Simulation summary

Task: estimate the r2SCAN result for a (101)-oriented surface of vanadium nickel silicide VNiSi (space group Pnma, orthorhombic).
Answer: work function φ 4.16 eV

Task: estimate the r2SCAN result for a (001)-oriented surface of Hf2TaFe8Al intermetallic (space group P-4m2, tetragonal).
Answer: work function φ 4.34 eV